DFT results

* BiSb₃Se₃Te₃, freestanding sheet: LDA (remark: doubtful) VBM depth below vacuum 5.66 eV
* Mo₃ReS₈ (P-6m2), -1.5% (0001) biaxial strain: PBE+D3(BJ) lattice parameter a 3.101 Å, c 24.23 Å, ρ 6.013 g/cm³, mean distance to the closest neighbouring atom 2.393 Å, smallest first-neighbour distance of rhenium 2.400 Å, largest Re–ligand distance in the first coordination shell 2.400 Å
* InAlZnO4 (R3m): LDA volume per atom 11.0 Å³ per atom
* NaInO₂ (R-3m), +1% strain applied along the [11-20] axis: LAK electron effective mass 0.30 m_0
* ordered HgSe₀.₂₅Te₀.₇₅ (R-3m): PET-OMAD-S (machine-learned potential) elastic stiffness coefficient c44 27.96 GPa, Poisson's ratio ν_H in the Hill approximation 0.361, longitudinal sound velocity v_l (polycrystalline) 2.871 km/s, speed of sound (shear waves, polycrystal) 1.339 km/s, θ_D from elastic constants 151.6 K
* rock-salt NiO, +2% (001) biaxial strain: MACE-MPA-0 (machine-learned potential) (remark: not the ground state) strain-induced change in total energy 8.944 meV atom⁻¹, average in-plane stress (tensile positive) 7.277 GPa
* AlB2-type WB₂: revPBE density of electronic states g(E) within roughly 0.2 eV on either side of the Fermi level 0.477 states/eV per atom, Fermi velocity averaged over the Fermi surface 7.091 10⁵ m/s
* SnPtS₄ (P2/m), -1.5% (001) biaxial strain: LDA (remark: doubtful: the k-points may have missed a band edge, or a crossing of bands) calculated VBM–CBM gap 0.52 eV